Relaxed structures from a DFT study of a regular Hf-O bond near the interface of amorphous HfO2 on amorphous SiO2 (model 2)

They can include metastable forms and reference structures, such as a clean host or a free molecule. Learned potentials proposed many of the starting structures, and made any amorphous part.

A reaction's end (H2Hf40O150Si35), relaxed in r2SCAN:
227
Lattice="11 0 0 0 11 0 0 0 24.807" pbc="T T T"
O 3.104 1.658 0.013
O 2.451 5.817 0.029
Hf 7.705 1.768 0.311
O 4.936 9.363 0.443
O 7.232 8.012 0.515
O 2.413 9.869 0.453
Hf 1.379 0.711 0.637
O 0.756 7.657 0.657
O 8.711 3.314 1.035
Hf 6.593 4.491 1.089
O 5.294 6.145 1.207
Hf 8.605 9.274 1.293
O 4.492 3.833 1.491
Hf 10.522 4.182 1.475
Hf 4.481 1.854 1.639
O 0.296 2.202 1.575
O 8.219 0.232 1.711
Hf 3.32 5.533 1.752
Hf 5.377 8.029 1.841
O 6.497 2.271 2.001
O 3.348 7.706 2.01
Hf 1.504 8.688 2.142
O 1.521 4.49 2.197
O 0.625 10.661 2.2
O 9.963 8.543 2.435
O 2.715 1.248 2.612
O 7.386 5.226 2.65
O 6.819 9.243 2.814
O 5.075 0.329 2.921
O 10.21 5.508 2.965
Hf 7.037 0.385 3.345
Hf 0.663 1.382 3.491
O 1.169 7.228 3.578
O 3.195 5.471 3.889
O 5.36 7.263 3.921
Hf 10.115 7.324 3.998
Hf 1.132 5.127 4.079
O 2.287 9.652 4.102
O 10.886 3.177 4.219
Hf 3.588 0.212 4.361
Hf 7.26 5.501 4.534
O 7.528 1.792 4.688
O 8.223 7.339 4.658
O 10.212 0.736 4.754
O 7.924 10.162 4.877
O 5.552 4.465 4.978
Hf 6.517 8.627 4.977
O 1.921 1.374 5.068
O 4.395 1.944 5.084
O 10.736 8.91 5.185
O 5.037 10.038 5.217
O 8.173 4.08 5.416
Hf 4.376 6.115 5.422
O 10.864 6.039 5.481
Hf 9.429 2.545 5.608
Hf 6.135 2.691 5.946
O 1.818 4.412 5.909
Hf 1.67 8.911 5.88
O 6.362 6.668 6.09
Hf 9.502 10.341 6.097
O 3.083 7.491 6.171
Hf 2.818 2.751 6.296
O 2.878 10.405 6.711
O 6.043 0.938 7.031
O 6.405 8.904 6.999
O 8.926 1.031 7.109
O 4.515 3.229 7.225
O 10.089 3.682 7.161
Hf 0.29 5.343 7.326
O 0.403 9.999 7.404
O 8.99 8.853 7.451
Hf 4.936 10.243 7.471
O 4.433 5.737 7.568
O 7.175 3.249 7.715
Hf 7.556 7.312 7.709
O 1.05 7.433 7.675
O 1.972 2.139 7.919
O 9.46 6.323 7.942
Hf 2.985 6.816 8.346
Hf 1.837 0.066 8.541
O 1.949 5.005 8.454
Hf 7.356 1.255 8.684
O 6.994 5.534 8.731
Hf 10.546 8.478 8.662
O 3.962 8.65 8.729
Hf 5.327 4.154 8.811
Hf 8.762 4.329 8.773
O 3.753 0.474 8.993
O 6.2 10.551 9.035
O 0.434 1.209 9.43
O 10.764 4.485 9.461
O 7.269 8.05 9.473
O 5.893 2.344 9.669
O 8.825 2.53 9.749
Hf 1.436 3.161 9.765
O 1.737 9.557 10.001
O 3.557 3.434 10.055
O 10.212 9.851 10.141
O 10.873 7.361 10.345
O 8.082 0.179 10.354
O 2.978 6.802 10.409
O 5.196 5.343 10.472
O 8.717 5.481 10.564
Hf 9.953 0.913 10.726
Hf 4.447 1.391 10.725
Hf 6.65 9.59 10.726
Hf 3.564 8.75 10.78
Hf 6.866 6.455 10.882
H 0.098 2.544 11.161
O 5.396 7.97 11.211
O 4.699 10.372 11.182
H 9.037 3.591 11.349
O 1.486 4.582 11.29
Hf 10.675 5.565 11.276
O 2.524 1.661 11.514
Hf 3.467 5.068 11.588
Hf 0.289 8.983 11.7
O 7.968 8.05 11.799
O 0.39 0.235 12.151
O 5.918 1.36 12.155
O 9.48 3.84 12.193
O 2.21 8.989 12.598
O 8.619 1.453 12.721
O 6.706 5.769 12.738
O 0.335 7.058 12.729
Si 1.604 1.152 12.761
O 4.692 4.045 12.849
O 7.279 10.167 12.777
Si 7.094 0.79 13.025
O 9.838 9.352 13.03
Si 8.323 8.877 13.118
O 2.769 6.052 13.236
Si 8.763 2.964 13.385
Si 6.061 4.537 13.53
O 7.26 3.397 13.585
O 1.115 2.382 13.695
O 2.485 0.241 13.789
O 0.385 4.902 13.766
Si 1.304 6.274 13.816
Si 2.385 9.663 14.098
Si 0.327 3.486 14.546
O 7.894 8.202 14.505
O 6.909 0.93 14.608
O 9.762 3.033 14.628
O 3.72 9.05 14.743
O 5.911 4.826 15.125
O 1.138 9.397 15.127
O 1.292 6.869 15.333
O 8.323 5.841 15.68
Si 8.478 7.467 15.824
Si 6.091 0.45 15.893
O 5.92 9.862 15.889
O 4.601 1.101 15.998
O 0.886 3.807 16.008
O 9.997 7.95 15.959
Si 0.589 8.155 16.051
Si 4.591 8.964 16.09
Si 7.092 4.897 16.224
O 5.105 7.473 16.387
O 7.608 3.447 16.716
O 2.599 2.306 17.14
O 7.609 7.883 17.134
O 6.929 0.949 17.178
Si 4.092 1.802 17.381
Si 1.381 3.304 17.446
O 3.741 9.467 17.367
Si 6.205 7.153 17.543
O 6.471 5.573 17.555
O 0.887 8.347 17.64
Si 6.813 2.471 17.734
O 5.232 2.89 17.771
O 0.101 2.631 18.195
O 1.952 4.467 18.429
O 4.043 0.754 18.61
Si 3.558 10.234 18.781
O 5.635 7.602 18.945
Si 0.781 9.115 19.086
O 7.439 2.455 19.198
O 2.012 10.146 19.177
O 10.475 10.069 19.218
O 9.562 4.369 19.547
Si 10.544 3.065 19.661
O 4.415 9.619 19.993
Si 2.049 4.403 20.058
O 8.104 10.963 20.08
Si 8.113 1.551 20.346
Si 5.18 8.256 20.328
O 9.702 1.911 20.388
O 0.79 8.132 20.381
Si 9.396 10.035 20.422
O 3.48 3.842 20.546
O 7.792 6.242 20.543
O 8.956 8.499 20.478
O 0.855 3.411 20.557
O 1.82 5.848 20.683
Si 9.025 5.222 20.824
O 4.273 7.224 21.163
O 6.492 8.556 21.202
O 10.262 6.119 21.292
Si 0.706 6.816 21.331
Si 7.851 7.692 21.289
O 5.915 4.14 21.625
O 7.326 1.928 21.701
Si 4.34 3.933 21.91
O 9.973 10.416 21.88
O 8.526 4.223 22
Si 7.168 3.415 22.35
O 4.202 2.451 22.615
Si 4.283 6.836 22.741
O 3.866 5.243 22.761
O 0.996 7.011 22.903
O 8.213 7.527 22.861
O 3.868 10.726 23.209
O 5.761 6.924 23.36
Si 9.936 10.839 23.436
O 3.462 8.056 23.472
O 8.819 0.963 23.748
Si 4.224 1.241 23.674
O 0.379 0.452 23.821
O 6.855 3.239 23.932
Si 7.224 6.991 24.027
Si 3.669 9.458 24.273
Si 1.005 6.436 24.439
O 9.561 9.622 24.451
O 7.64 5.587 24.62
O 5.51 1.19 24.695
O 10.906 5.251 24.7

A reaction's end (H2Hf40O150Si35), relaxed in r2SCAN:
227
Lattice="11 0 0 0 11 0 0 0 24.807" pbc="T T T"
Hf 7.71 1.768 0.3
O 4.96 9.379 0.425
O 2.423 9.884 0.424
O 7.246 8.023 0.489
Hf 1.396 0.725 0.644
O 0.709 7.688 0.694
O 8.714 3.325 1.03
Hf 6.629 4.499 1.089
O 5.314 6.157 1.139
Hf 8.603 9.278 1.288
O 4.516 3.837 1.408
Hf 10.523 4.205 1.447
Hf 4.505 1.86 1.601
O 0.286 2.213 1.598
Hf 3.351 5.545 1.606
O 8.216 0.234 1.709
Hf 5.396 8.027 1.819
O 3.362 7.751 1.934
O 6.506 2.293 1.982
O 1.54 4.492 2.126
Hf 1.543 8.701 2.139
O 0.642 10.659 2.203
O 9.879 8.533 2.5
O 2.734 1.25 2.562
O 7.374 5.262 2.672
O 6.823 9.226 2.82
O 5.098 0.316 2.873
O 10.233 5.493 2.962
Hf 7.05 0.368 3.35
Hf 0.659 1.393 3.5
O 3.245 5.652 3.645
O 1.143 7.249 3.566
O 5.398 7.209 3.884
Hf 1.243 5.166 3.993
Hf 10.097 7.301 4.015
O 2.279 9.644 4.12
Hf 3.605 0.198 4.288
O 10.992 3.2 4.325
Hf 7.167 5.529 4.558
O 10.196 0.759 4.744
O 7.548 1.784 4.673
O 8.232 7.299 4.809
O 7.885 10.146 4.892
O 1.971 1.335 5.016
O 4.456 1.895 5.046
O 5.487 4.43 4.989
Hf 6.457 8.606 4.983
O 10.71 8.883 5.244
O 4.983 10.01 5.209
O 8.094 4.069 5.414
Hf 4.234 6.015 5.39
O 10.957 5.968 5.465
Hf 9.434 2.586 5.625
O 2.395 4.542 5.633
Hf 6.175 2.68 5.947
Hf 1.652 8.963 5.918
O 6.228 6.683 6.113
Hf 9.467 10.364 6.104
Hf 2.902 2.74 6.195
O 3.045 7.505 6.166
O 2.833 10.416 6.792
O 6.056 0.914 7.027
O 6.351 8.938 7.01
O 8.923 1.084 7.084
O 4.533 3.14 7.24
O 10.019 3.786 7.181
Hf 0.07 5.542 7.363
O 0.336 10.104 7.434
O 8.918 8.954 7.522
Hf 4.883 10.265 7.493
O 4.351 5.689 7.599
O 7.156 3.244 7.745
Hf 7.465 7.36 7.729
O 0.995 7.526 7.705
O 1.853 2.179 7.762
O 9.394 6.47 7.99
O 1.827 5.018 8.244
Hf 2.966 6.87 8.303
Hf 1.75 0.175 8.595
Hf 7.305 1.254 8.707
O 6.953 5.542 8.709
O 3.948 8.643 8.734
Hf 10.496 8.575 8.704
Hf 5.311 4.162 8.794
Hf 8.703 4.29 8.882
O 3.656 0.539 9.029
O 6.096 10.591 9.094
Hf 1.482 3.397 9.472
O 10.692 4.564 9.47
O 7.142 8.079 9.493
O 0.515 1.453 9.652
O 5.867 2.365 9.697
O 8.852 2.445 9.702
O 3.484 3.466 9.963
O 1.7 9.575 9.993
O 10.227 9.97 10.17
O 2.904 6.777 10.35
O 8.044 0.142 10.357
O 10.767 7.453 10.392
O 5.152 5.338 10.471
O 8.63 5.537 10.564
Hf 9.867 0.898 10.792
Hf 4.41 1.387 10.782
Hf 3.499 8.728 10.794
Hf 6.56 9.615 10.786
Hf 6.8 6.472 10.907
O 1.432 4.544 11.227
O 4.604 10.371 11.21
Hf 10.582 5.562 11.319
O 5.315 7.98 11.253
H 0.253 2.368 11.511
Hf 3.422 5.048 11.582
H 10.69 2.831 11.722
Hf 0.284 8.989 11.735
O 2.652 1.668 11.767
O 7.888 8.09 11.817
O 5.946 1.323 12.128
O 0.443 0.244 12.197
O 9.63 4.04 12.276
O 8.667 1.539 12.643
O 2.192 8.954 12.61
O 4.66 3.998 12.803
O 6.583 5.829 12.771
O 0.319 6.993 12.782
O 7.306 10.225 12.812
Si 1.665 1.098 12.915
Si 7.15 0.866 13.024
O 9.819 9.355 13.021
Si 8.298 8.899 13.133
O 2.795 6.093 13.185
Si 8.816 3.118 13.274
O 7.267 3.431 13.424
Si 6.024 4.514 13.493
Si 1.346 6.228 13.845
O 2.521 0.153 13.919
O 1.088 2.263 13.882
O 0.58 4.805 13.898
Si 2.385 9.575 14.136
O 7.91 8.207 14.52
O 6.952 1.021 14.605
O 9.702 3.04 14.624
Si 0.287 3.422 14.658
O 3.714 8.922 14.741
O 5.893 4.694 15.108
O 1.114 9.331 15.132
O 1.377 6.833 15.361
O 8.277 5.798 15.617
Si 8.488 7.41 15.806
O 5.918 9.892 15.775
Si 6.115 0.478 15.859
O 10.026 7.82 15.935
O 4.638 1.151 15.998
Si 0.604 8.082 16.061
Si 4.638 8.943 16.053
O 0.721 3.709 16.171
Si 7.08 4.832 16.195
O 5.181 7.466 16.355
O 7.641 3.409 16.715
O 7.659 7.829 17.142
O 6.953 0.905 17.175
O 2.671 2.401 17.166
O 3.805 9.458 17.336
Si 4.139 1.827 17.397
O 6.469 5.527 17.522
Si 6.242 7.111 17.531
Si 1.373 3.261 17.554
O 0.879 8.315 17.645
Si 6.878 2.426 17.747
O 5.305 2.866 17.834
O 0.208 2.474 18.377
O 1.873 4.473 18.521
O 4.049 0.746 18.594
Si 3.598 10.217 18.751
O 5.65 7.552 18.926
Si 0.802 9.107 19.075
O 2.052 10.112 19.143
O 7.549 2.404 19.191
O 10.511 10.078 19.232
O 9.622 4.298 19.582
Si 10.601 2.998 19.788
O 4.463 9.603 19.958
Si 2.041 4.415 20.143
O 8.137 10.935 20.125
Si 5.212 8.233 20.301
Si 8.149 1.521 20.393
O 0.809 8.125 20.367
Si 9.437 10.009 20.44
O 9.732 1.876 20.534
O 7.83 6.21 20.516
O 9 8.471 20.459
O 3.499 3.865 20.554
O 0.88 3.415 20.703
Si 9.058 5.188 20.82
O 1.846 5.856 20.793
O 4.295 7.219 21.148
O 6.532 8.527 21.163
O 10.28 6.104 21.284
Si 7.889 7.662 21.262
Si 0.7 6.843 21.35
O 5.943 4.154 21.612
O 7.305 1.922 21.705
Si 4.372 3.943 21.909
O 10.015 10.362 21.905
O 8.547 4.209 22.009
Si 7.181 3.415 22.348
O 4.237 2.455 22.598
Si 4.313 6.842 22.727
O 3.913 5.246 22.779
O 8.248 7.513 22.839
O 0.91 7.135 22.918
O 3.891 10.726 23.183
O 5.796 6.937 23.33
Si 9.957 10.829 23.447
O 3.489 8.061 23.455
Si 4.244 1.239 23.647
O 8.81 0.932 23.742
O 0.379 0.49 23.834
O 6.868 3.249 23.931
Si 7.253 6.993 24.007
Si 3.69 9.465 24.257
Si 0.941 6.504 24.426
O 9.608 9.618 24.475
O 7.673 5.597 24.619
O 5.53 1.187 24.673
O 10.857 5.304 24.682
O 2.395 5.873 24.749
O 3.12 1.658 24.789

A reaction's end (H2Hf40O150Si35), relaxed in r2SCAN:
227
Lattice="11 0 0 0 11 0 0 0 24.807" pbc="T T T"
Hf 7.705 1.775 0.299
O 4.946 9.384 0.42
O 2.41 9.897 0.422
O 7.245 8.033 0.48
Hf 1.39 0.74 0.653
O 0.703 7.695 0.701
O 8.703 3.337 1.031
Hf 6.615 4.511 1.088
O 5.298 6.17 1.134
Hf 8.589 9.287 1.303
O 4.504 3.85 1.419
Hf 10.508 4.223 1.458
Hf 4.494 1.873 1.601
O 0.272 2.23 1.604
Hf 3.337 5.559 1.612
O 8.211 0.248 1.713
Hf 5.384 8.038 1.818
O 3.35 7.767 1.94
O 6.498 2.302 1.979
O 1.523 4.511 2.134
Hf 1.526 8.713 2.149
O 0.633 10.674 2.209
O 9.871 8.552 2.515
O 2.72 1.266 2.562
O 7.352 5.286 2.669
O 6.804 9.245 2.821
O 5.086 0.339 2.888
O 10.213 5.513 2.973
Hf 7.04 0.394 3.347
Hf 0.63 1.408 3.505
O 1.121 7.267 3.573
O 3.224 5.675 3.651
O 5.381 7.226 3.889
Hf 1.224 5.183 4.003
Hf 10.078 7.32 4.033
O 2.251 9.66 4.14
Hf 3.577 0.216 4.286
O 10.975 3.221 4.331
Hf 7.137 5.565 4.555
O 10.147 0.786 4.725
O 7.508 1.817 4.675
O 8.205 7.331 4.808
O 7.841 10.177 4.906
O 1.935 1.336 5.025
O 5.465 4.454 5.004
Hf 6.415 8.637 5.001
O 4.408 1.909 5.064
O 4.922 10.015 5.231
O 10.681 8.91 5.269
O 8.085 4.113 5.392
Hf 4.207 6.031 5.397
O 10.945 5.996 5.48
Hf 9.4 2.624 5.617
O 2.383 4.54 5.628
Hf 1.624 8.989 5.943
Hf 6.127 2.691 5.95
O 6.202 6.721 6.123
Hf 9.435 10.402 6.104
Hf 2.848 2.741 6.225
O 3.003 7.515 6.175
O 2.773 10.427 6.85
O 6.02 0.919 7.036
O 6.307 8.976 7.036
O 8.893 1.124 7.074
O 9.978 3.83 7.177
O 4.486 3.15 7.252
Hf 0.032 5.585 7.384
O 8.869 9.008 7.527
O 0.281 10.15 7.474
Hf 4.821 10.283 7.53
O 4.327 5.708 7.595
O 7.116 3.272 7.724
Hf 7.427 7.407 7.75
O 0.959 7.572 7.733
O 1.763 2.193 7.784
O 9.375 6.55 8.029
O 1.791 5.055 8.229
Hf 2.935 6.881 8.306
Hf 1.674 0.22 8.66
Hf 7.268 1.263 8.702
O 6.946 5.577 8.722
Hf 10.438 8.608 8.707
Hf 5.28 4.194 8.788
O 3.928 8.64 8.757
Hf 8.672 4.281 8.867
O 3.597 0.572 9.016
O 6 10.657 9.161
Hf 1.442 3.44 9.504
O 10.664 4.602 9.464
O 7.123 8.127 9.518
O 5.845 2.406 9.685
O 8.802 2.446 9.681
O 0.497 1.567 9.795
O 3.453 3.524 9.937
O 1.704 9.6 10.031
O 10.247 10.005 10.185
O 8.055 0.108 10.289
O 2.87 6.75 10.351
O 10.723 7.475 10.425
O 5.134 5.375 10.464
O 8.606 5.405 10.602
Hf 4.418 1.363 10.748
Hf 9.81 0.934 10.831
Hf 3.479 8.693 10.82
Hf 6.516 9.668 10.845
Hf 6.794 6.492 10.905
O 4.519 10.355 11.227
O 1.372 4.54 11.279
Hf 10.558 5.646 11.31
O 5.316 7.995 11.28
Hf 3.428 5.015 11.58
O 2.683 1.684 11.724
Hf 0.294 9.035 11.747
H 9.964 3.135 11.796
O 7.895 8.082 11.831
O 6.025 1.168 11.993
O 0.441 0.293 12.199
O 8.726 1.432 12.629
O 2.184 8.958 12.625
O 4.716 3.895 12.704
O 6.544 5.822 12.753
O 0.39 6.983 12.792
Si 1.696 1.121 12.871
O 9.349 4.973 12.942
O 7.324 10.209 12.868
Si 7.202 0.883 13.001
Si 8.997 3.22 12.984
O 7.371 3.355 12.967
O 9.838 9.338 13.043
Si 8.313 8.888 13.146
O 2.871 6.085 13.184
Si 6.127 4.388 13.325
O 1.194 2.296 13.849
H 9.248 5.39 13.811
O 2.554 0.173 13.874
Si 1.425 6.238 13.856
O 0.723 4.802 14.028
Si 2.4 9.606 14.133
O 9.774 3.019 14.41
O 6.881 1.136 14.549
O 7.949 8.167 14.529
Si 0.34 3.383 14.655
O 3.736 8.95 14.711
O 6.132 4.413 14.957
O 1.139 9.385 15.152
O 1.462 6.895 15.355
O 8.377 5.764 15.576
O 5.958 9.92 15.708
Si 6.125 0.511 15.815
Si 8.541 7.391 15.815
O 10.076 7.809 15.944
O 4.643 1.15 16.013
Si 4.677 8.975 16.006
Si 7.191 4.743 16.119
Si 0.653 8.114 16.064
O 0.625 3.534 16.224
O 5.21 7.49 16.29
O 7.788 3.393 16.771
O 7.006 0.897 17.117
O 7.682 7.755 17.143
O 2.729 2.446 17.2
O 6.438 5.471 17.348
O 3.851 9.489 17.295
Si 4.188 1.84 17.417
Si 6.237 7.053 17.462
Si 1.366 3.196 17.594
Si 6.961 2.396 17.743
O 0.913 8.332 17.651
O 5.391 2.852 17.824
O 0.273 2.361 18.47
O 1.812 4.45 18.543
O 4.086 0.754 18.609
Si 3.649 10.216 18.727
O 5.624 7.414 18.878
Si 0.847 9.108 19.089
O 7.611 2.336 19.193
O 2.112 10.095 19.151
O 10.561 10.082 19.266
O 9.673 4.231 19.603
Si 10.646 2.932 19.854
O 4.546 9.562 19.884
Si 2.042 4.4 20.16
Si 5.238 8.166 20.239
O 8.167 10.894 20.166
Si 8.175 1.48 20.428
O 0.845 8.112 20.37
O 3.519 3.873 20.54
O 7.879 6.165 20.48
O 9.056 8.435 20.454
Si 9.477 9.978 20.465
O 9.756 1.835 20.613
O 0.913 3.387 20.766
Si 9.097 5.143 20.819
O 1.862 5.842 20.811
O 4.294 7.22 21.132
O 6.571 8.459 21.076
Si 7.93 7.616 21.229
O 10.305 6.077 21.283
Si 0.716 6.834 21.356
O 5.955 4.158 21.607
O 7.294 1.91 21.707
Si 4.381 3.953 21.903
O 10.04 10.318 21.938
O 8.562 4.186 22.014
Si 7.184 3.407 22.345
O 4.237 2.468 22.599
Si 4.311 6.859 22.714
O 3.925 5.258 22.774
O 8.251 7.492 22.817
O 0.904 7.14 22.923
O 3.88 10.739 23.181
O 5.791 6.975 23.318
O 3.476 8.074 23.439
Si 9.956 10.823 23.466
Si 4.237 1.251 23.648
O 8.793 0.916 23.74
O 0.365 0.51 23.848
O 6.864 3.249 23.926
Si 7.248 7.005 23.995
Si 3.675 9.475 24.252
Si 0.933 6.512 24.433
O 9.612 9.618 24.502
O 7.648 5.603 24.608
O 5.52 1.195 24.676
O 10.845 5.317 24.69
O 2.387 5.879 24.75
O 3.112 1.672 24.789

A reaction's end (H2Hf40O150Si35), relaxed in HSE06:
227
Lattice="11 0 0 0 11 0 0 0 24.807" pbc="T T T"
Hf 7.729 1.767 0.285
O 4.966 9.382 0.429
O 2.435 9.884 0.418
O 7.245 8.027 0.481
Hf 1.412 0.724 0.641
O 0.732 7.68 0.681
O 8.735 3.318 1.02
Hf 6.646 4.49 1.103
O 5.335 6.15 1.162
Hf 8.614 9.277 1.262
O 4.535 3.831 1.411
Hf 10.546 4.195 1.441
Hf 4.524 1.855 1.596
O 0.308 2.203 1.601
Hf 3.37 5.538 1.604
O 8.223 0.226 1.693
Hf 5.406 8.025 1.82
O 3.379 7.746 1.928
O 6.526 2.289 1.96
O 1.561 4.487 2.119
Hf 1.563 8.698 2.121
O 0.663 10.654 2.196
O 9.883 8.531 2.476
O 2.755 1.239 2.562
O 7.382 5.219 2.703
O 6.827 9.225 2.817
O 5.12 0.332 2.887
O 10.261 5.493 2.947
Hf 7.072 0.361 3.345
Hf 0.674 1.378 3.502
O 1.154 7.255 3.549
O 3.256 5.654 3.641
O 5.409 7.212 3.893
Hf 1.253 5.171 3.977
Hf 10.115 7.308 3.993
O 2.299 9.653 4.116
Hf 3.628 0.203 4.298
O 10.989 3.177 4.301
Hf 7.191 5.515 4.583
O 7.548 1.771 4.673
O 10.227 0.739 4.773
O 8.244 7.292 4.773
O 7.918 10.135 4.873
O 1.993 1.347 5.01
O 4.469 1.907 5.046
O 5.498 4.443 5.01
Hf 6.489 8.6 4.975
O 10.73 8.883 5.234
O 5.01 10.004 5.215
O 8.09 4.038 5.447
Hf 4.248 6.027 5.383
O 10.96 5.967 5.436
Hf 9.451 2.56 5.626
O 2.396 4.547 5.617
Hf 1.667 8.981 5.903
Hf 6.187 2.682 5.955
O 6.254 6.699 6.12
Hf 9.474 10.341 6.118
Hf 2.918 2.755 6.182
O 3.036 7.506 6.164
O 2.87 10.439 6.774
O 6.055 0.928 7.043
O 6.429 8.965 6.999
O 8.908 1.054 7.082
O 4.539 3.145 7.238
O 10.085 3.72 7.167
Hf 0.052 5.518 7.325
O 0.373 10.159 7.398
Hf 4.92 10.257 7.483
O 4.338 5.691 7.585
O 9.036 8.882 7.566
O 0.97 7.511 7.699
O 1.869 2.196 7.755
O 7.139 3.26 7.77
Hf 7.487 7.361 7.753
O 9.276 6.26 7.882
O 1.813 5.022 8.228
Hf 2.946 6.862 8.284
Hf 1.776 0.236 8.553
Hf 7.296 1.275 8.729
O 6.901 5.558 8.749
O 3.946 8.644 8.702
Hf 5.284 4.163 8.807
Hf 10.634 8.692 8.771
Hf 8.677 4.333 8.855
O 3.653 0.531 9.066
O 6.11 10.587 9.093
Hf 1.457 3.421 9.464
O 10.674 4.592 9.457
O 7.16 8.087 9.512
O 0.536 1.471 9.667
O 5.845 2.371 9.715
O 8.861 2.452 9.68
O 1.627 9.53 9.888
O 3.455 3.469 9.977
O 10.207 10.018 10.242
O 2.889 6.8 10.334
O 8.028 0.178 10.382
O 10.734 7.488 10.405
O 5.114 5.342 10.481
O 8.607 5.548 10.559
Hf 3.483 8.754 10.735
Hf 9.852 0.948 10.799
Hf 4.397 1.397 10.816
Hf 6.559 9.626 10.795
Hf 6.764 6.482 10.904
O 1.409 4.566 11.212
O 5.284 7.995 11.21
O 4.602 10.378 11.215
Hf 10.553 5.579 11.299
H 0.273 2.37 11.549
Hf 3.396 5.062 11.585
H 10.714 2.846 11.749
O 2.653 1.662 11.82
Hf 0.244 9.007 11.791
O 7.836 8.098 11.854
O 5.938 1.33 12.145
O 0.436 0.243 12.223
O 9.624 4.051 12.272
O 2.175 8.98 12.589
O 8.659 1.56 12.653
O 4.635 4.008 12.808
O 6.549 5.834 12.766
O 0.295 6.984 12.789
O 7.301 10.242 12.827
Si 7.146 0.883 13.034
Si 1.653 1.092 12.951
O 9.786 9.333 13.068
O 2.769 6.107 13.184
Si 8.259 8.902 13.165
Si 8.803 3.142 13.274
O 7.252 3.446 13.41
Si 6.002 4.52 13.49
Si 1.322 6.219 13.846
O 1.062 2.242 13.922
O 0.588 4.784 13.9
O 2.503 0.144 13.954
Si 2.372 9.563 14.132
O 6.945 1.034 14.612
O 9.682 3.063 14.625
O 7.877 8.214 14.552
Si 0.271 3.419 14.674
O 3.693 8.908 14.741
O 5.881 4.694 15.103
O 1.092 9.301 15.11
O 1.339 6.813 15.365
O 8.252 5.805 15.635
Si 8.463 7.413 15.83
O 5.891 9.906 15.762
Si 6.102 0.488 15.859
O 4.633 1.168 16.002
O 10 7.822 15.957
Si 4.622 8.95 16.049
Si 0.581 8.07 16.06
O 0.695 3.71 16.186
Si 7.056 4.834 16.199
O 5.167 7.478 16.356
O 7.618 3.415 16.722
O 6.941 0.906 17.174
O 2.67 2.42 17.156
O 7.634 7.825 17.165
O 3.797 9.469 17.332
Si 4.129 1.832 17.401
O 6.431 5.526 17.518
Si 6.215 7.109 17.535
Si 1.369 3.263 17.556
O 0.874 8.311 17.636
Si 6.868 2.422 17.751
O 5.298 2.857 17.855
O 0.216 2.467 18.383
O 1.87 4.469 18.525
O 4.014 0.75 18.59
Si 3.591 10.216 18.75
O 5.615 7.535 18.929
Si 0.799 9.089 19.072
O 7.556 2.394 19.185
O 2.053 10.085 19.152
O 10.513 10.062 19.227
O 9.636 4.297 19.584
Si 10.609 2.996 19.79
O 4.476 9.613 19.945
Si 2.043 4.406 20.142
O 8.151 10.934 20.129
Si 5.205 8.236 20.299
Si 8.156 1.519 20.388
O 0.803 8.104 20.356
Si 9.449 10.01 20.443
O 9.736 1.877 20.529
O 7.845 6.212 20.506
O 9.006 8.477 20.481
O 3.499 3.855 20.554
O 0.886 3.406 20.704
Si 9.066 5.187 20.816
O 1.846 5.846 20.787
O 6.534 8.515 21.148
O 4.286 7.239 21.157
O 10.283 6.097 21.292
Si 0.704 6.83 21.348
Si 7.891 7.657 21.26
O 5.941 4.144 21.611
O 7.31 1.922 21.697
Si 4.372 3.939 21.905
O 10.043 10.376 21.895
O 8.543 4.209 21.996
Si 7.183 3.411 22.34
O 4.234 2.455 22.599
Si 4.313 6.844 22.727
O 3.916 5.248 22.762
O 8.233 7.499 22.836
O 0.928 7.117 22.912
O 3.904 10.726 23.183
O 5.792 6.923 23.337
Si 9.975 10.833 23.437
O 3.501 8.064 23.46
Si 4.255 1.238 23.644
O 8.823 0.926 23.729
O 0.39 0.493 23.836
O 6.888 3.249 23.924
Si 7.247 6.985 24.01
Si 3.704 9.467 24.257
Si 0.965 6.492 24.421
O 9.62 9.618 24.454
O 7.677 5.601 24.636
O 5.541 1.19 24.662
O 10.888 5.292 24.679
O 2.419 5.868 24.745
O 3.138 1.652 24.791
